Calculated properties

PBEsol predicts that LuAgOSe (space group P4/nmm) has an energy of formation of -1.91 eV/atom.